Crystal & Space group & System & Method & Remark & Result \\
\hline
gaseous NbF5(OH2) & - & name: aquapentafluoroniobium & G0W0@ωB97X-D3(BJ)//ωB97X-D3(BJ) & not checked against measurements & ionization energy of occupied level 7, counted from the highest, degenerate levels grouped 16.9 eV; ionization energy of occupied level 8, counted from the highest, degenerate levels grouped 17.6 eV; ionization energy of occupied level 9, counted from the highest, degenerate levels grouped 18.4 eV; ionization energy of occupied level 10, counted from the highest, degenerate levels grouped 21.5 eV; ionization energy of occupied level 11, counted from the highest, degenerate levels grouped 34.9 eV; ionization energy of occupied level 12, counted from the highest, degenerate levels grouped 35.5 eV \\
Ta$_{2}$AlC & P6$_{3}$/mmc & Sn diffusion by exchange with a vacancy, on Al's site, paired with a vacancy of Al & optB86b-vdW on r2SCAN geometries & not checked against measurements; activation energies built on it missed their lab check & E$_{m}$ in the (001) plane 0.64 eV; energy of the highest solute–vacancy exchange transition state above the lowest-energy solute–vacancy pair 0.56 eV \\
H_O substitution in the TiN(001)/amorphous Al$_{2}$O$_{3}$/TiN(001) sandwich containing 5.2 extra O per nm² & - & 8.8 Å from the electrode's outer plane at interface 1, in the amorphous Al2O3, at a site bonded to 3 Al, 8.6×10¹³ per cm² & r2SCAN & one site in one model; includes another atom's leaving its site; includes a wider rearrangement of the stack; a lone defect's would differ; not checked against measurements & E$_{form}$ (E$_{F}$ = electrode Fermi level, μ referenced to molecular H$_{2}$ and O$_{2}$) 4.07 eV \\
bixbyite Sc$_{2}$O$_{3}$ & - & Au$_{i}$ & HSE06 & a lower state may be missing; spin-orbit coupling matters here, and is left out; less sure for a partly filled d or f shell; a charge may not be stable; the host's gap may be too narrow; this method missed its lab check & (4+/3+) CTL above the VBM 0.51 eV; (4+/3+) CTL below the CBM 5.20 eV \\
Nb$_{4}$N$_{3}$ & I4/mmm & Mo diffusion by exchange with a vacancy, on Nb's site, paired with a vacancy of Nb & r2SCAN & this method missed its lab check & activation energy of diffusion at a fixed vacancy concentration 3.53 eV \\
beta-Si$_{3}$N$_{4}$ & P6$_{3}$/m & Al$_{Si}$-Al$_{Si}$ pair, charge -1, spin 1/2, about Cs symmetry, nucleus: Si with 4 N at 1.74 Å, 3.33 Å from the atom with the most spin, mean of 2 alike & HSE06 & the isotropic part lacks core polarization & isotropic part of the ²⁹Si hyperfine tensor 3.06 MHz; silicon-29 dipolar hyperfine coupling constant (A∥ − A$_{iso}$)/2 -0.56 MHz \\
a-GaZnO (Ga:Zn = 2:1) & - & O atom (bonded to 2 Ga and 1 Zn; 3.70 Å from the defect) at interstitial H (charge -1; as a hydroxyl; nearest metals Ga at 2.2 Å, Ga at 2.2 Å, Zn at 2.4 Å, Ga at 2.9 Å and Ga at 3.1 Å) & HSE06 on r2SCAN geometries & such values missed their lab check; a learned potential made the glass; metals trap two of the electrons & ¹⁷O quadrupole coupling constant (C_Q) 5.36 MHz \\
single Mo adatom on Al(111) with Bi in a quarter of its top layer & - & - & RPBE & the same calculation in r2SCAN+rVV10 missed its lab check on metal adatoms; the adatom is metastable, as it's lower once it enters or rearranges the surface; the adatom is partly embedded, or the surface buckles under it; the added element's arrangement is assumed & adsorption energy relative to the free atom (negative = bound) -3.790 eV \\
a-InZnO (In:Zn = 5:1) & - & H atom (neighbours In at 1.80 Å (which has 4 O), In at 2.04 Å (5 O); nearest O at 2.51 and 2.78 Å) at an O vacancy holding two H (charge 0; as two H on metals; the missing O was bonded to 2 In and 1 Zn; nearest metals Zn at 2.0 Å, In at 2.2 Å, In at 2.5 Å, Zn at 2.7 Å and In at 3.5 Å) & LAK on r2SCAN geometries & such values missed their lab check, which had only other elements; a learned potential made the glass; includes a lasting rearrangement of the glass & ²H C_Q 0.077 MHz; quadrupole asymmetry parameter η 0.05 \\
structurally distorted (100)-oriented cubic TaN with a bare surface & - & Hf atom (bonded to 4 N, and to N of the surface) of intact adsorbed Hf(NMe2)4, coverage 0.65 per nm² & r2SCAN ΔSCF on r2SCAN+rVV10 geometries & its lab check passed, but had no case like this; the thin slab distorts; the surface is metastable, as it has a lower form; the slab is probably too thin, so it may be 0.4 eV off; its calibration, in a metal, may not carry over; less sure for a transition metal in a compound & Hf 4f7/2 binding energy (referenced to the Fermi level, calibrated to one measured line) 15.93 eV \\
a-GaZnO (Ga:Zn = 5:1) & - & O atom (bonded to 2 Ga and 1 Zn; 3.16 Å from the defect) at an O vacancy holding one H (charge -1; as H on metal; the missing O was bonded to 3 Ga; nearest metals Ga at 1.6 Å, Ga at 1.7 Å, Ga at 2.1 Å, Ga at 3.2 Å and Ga at 3.6 Å) & HSE06 on r2SCAN geometries & such values missed their lab check; a learned potential made the glass; metals trap two of the electrons & ¹⁷O quadrupole coupling constant (C_Q) 4.55 MHz \\
antiferrodistortive SrTiO$_{3}$ & - & Au$_{Ti}$, charge -2, spin 1/2, about C1 symmetry, nucleus: Ti with 6 O at 1.84 to 2.07 Å, 3.87 Å from the atom with the most spin & HSE06 & hardly checked against measurements for such a metal; this charge is never the stable one; some of the distortion may be the host's own & ⁴⁷Ti principal hyperfine coupling constant (smallest in magnitude) -4.48 MHz; principal titanium-47 hyperfine parameter of intermediate magnitude -4.89 MHz; principal titanium-47 hyperfine parameter of greatest magnitude -8.33 MHz; core contribution to A$_{iso}$(⁴⁷Ti) 1.70 MHz \\
electron-impact ion-pair formation from gas-phase Fe(CO)$_{3}$(PH$_{3}$) producing Fe(CO)$_{3}$⁻ and PH$_{3}$⁺ & - & - & CCSD(T)//ωB97X-D3(BJ) & not checked against measurements; some of this molecule's thresholds have a large triples correction; a ground state's spin is unsure; spin-contaminated & thermodynamic threshold energy at 0 K 9.45 eV \\
anatase TiO$_{2}$ & I4$_{1}$/amd & Mn$_{Ti}$, charge +1, spin 2, about Cs symmetry, nucleus: Ti with 6 O at 1.91 to 1.99 Å, 3.0 Å from the atom with the most spin & r2SCAN on HSE06 geometries & not checked against measurements; a lower, rearranged state exists; a state with opposed spins is lower; the ground state is unsure & C$_{Q}$(⁴⁷Ti) -5.60 MHz \\
amorphous InGaZnO4 with 6.9 OH per nm² & - & C atom (in C12H33HfN4; bonded to 2 H, N and C; one of 4 alike) of reacted Hf(NEtMe)4 (turned into C12H33HfN4 (with H from the slab, on Ga and O)), coverage 0.43 per nm² & PBEsol ΔSCF on r2SCAN+rVV10 geometries & its lab check passed, but had no case like this; one small patch, and a learned potential made the glass; the surface is metastable, as it has a lower form; other products may be lower & C 1s core ionization energy (relative to the vacuum level of the surface with no adsorbate, calibrated using one experimental peak) 290.31 eV \\
GaAl$_{3}$P$_{4}$ & P$\bar{4}$3m & B$_{i}$, an ordered alloy & r2SCAN with HSE06 band edges & a lower state may be missing; a charge may not be stable & (+/0) CTL above the VBM 1.70 eV; (+/0) CTL below the CBM 0.61 eV; (0/-) CTL above the VBM 1.91 eV; (0/-) CTL below the CBM 0.40 eV \\
S at the Σ9 (114)[1-10] symmetric tilt grain boundary in bcc W & - & substituting on the most open W site, one solute atom per 0.85 nm² & r2SCAN & this method missed its lab check; the solute relaxes over 1 Å off that site & solute segregation energy, referenced to a substitutional site in bulk W (negative values favour segregation) -2.28 eV \\
clean monoclinic HfO$_{2}$(001) surface & - & Ru atom (bonded to 4 O, and to O of the surface) of intact adsorbed RuO4, coverage 0.95 per nm² & PBEsol ΔSCF on r2SCAN+rVV10 geometries & not checked against measurements; the surface is metastable, as it has a lower form; a bond of the surface opens; less sure, as electrons probably drifted into a level that the hole pulls down; less sure for a transition metal in a compound & Ru 3d5/2 binding energy shift relative to Ru bonded to 4 O in gas-phase RuO$_{4}$ -4.20 eV \\
bulk AlP (F-43m) in which 1.56% of the aluminum sites are occupied by germanium (impurity density 3.8×10²⁰ cm⁻³) & - & periodic array of neutral dopants, at the undoped r2SCAN lattice, no spin-orbit coupling & TASK on r2SCAN geometries & not checked against measurements; dopant states pin the Fermi level, so the carrier count is an estimate & Fermi energy measured from the bottom of the conduction band 0.092 eV \\
interfacial Zr in the Rh(111)/Al$_{2}$O$_{3}$(0001) coincidence interface (alpha polymorph of Al$_{2}$O$_{3}$, Al-terminated) & - & one solute atom per 0.75 nm², matched at 3:1 surface cells, rotated by 30°, Al2O3 strained by -2.2% and -2.2% & RPBE & not checked against measurements; an idealized interface, with no sites tried inside the Al2O3; the cell's two interfaces act on each other across the thin layer; a lower structure may exist; a lower, rearranged form isn't counted & E$_{seg}$ at the most favorable segregation site, relative to a substitutional site in bulk Rh (negative if bound) -0.34 eV \\
a CuInP2S6-type monolayer of CuGaP2S6 & - & relaxed from a polar start, dipole pointing up & r2SCAN & not checked against measurements; another form is lower than the polar one & valence band edge E$_{v}$ relative to the vacuum above the top surface -5.966 eV; CBM energy referenced to the top-surface vacuum level -4.118 eV \\
clean monoclinic ZrO$_{2}$($\bar{1}$11) surface & - & C atom (in C9H21O3Ti; bonded to 3 H and C; one of 6 alike) of reacted Ti(OiPr)4 (split into C9H21O3Ti (on O and Zr) and C3H7O (on Zr)), coverage 0.56 per nm² & r2SCAN ΔSCF on r2SCAN+rVV10 geometries & its lab check passed, but had no case like this; other products may be lower & C 1s core ionization energy (relative to the vacuum level of the surface with no adsorbate, calibrated using one experimental peak) 290.00 eV \\
Ti$_{2}$AlN & P6$_{3}$/mmc & interstitial C diffusion, at rest C takes a site of N and pushes that atom out & r2SCAN+rVV10 on rescaled r2SCAN geometries & not checked against measurements; the lowest interstitial has a host atom off its site, which may take a high barrier to reach; in the undisturbed crystal it would dissolve less, bind to vacancies more strongly and perhaps move faster; reaching this path from the most stable site may cost more & diffusion barrier in the (001) plane without zero-point correction 1.84 eV; energy barrier to diffusion parallel to the (001) plane with zero-point vibrational energy from r2SCAN 1.78 eV \\
a-InGaO (In:Ga = 1:1) & - & O atom (neighbours In at 2.07 Å (which has 6 O), In at 2.16 Å (6 O), In at 2.19 Å (5 O), In at 2.21 Å (5 O)), defect-free, quenched sample 7 & r2SCAN ΔSCF & not checked against measurements; a learned potential made the glass & O 1s XPS binding energy shift vs. the mean over O atoms in the defect-free film 0.18 eV \\